Calculated properties

[r2SCAN meta-GGA] Ag5CuPd2 (space group I4mm): modulus of elasticity in shear = 36 GPa, elastic modulus = 100 GPa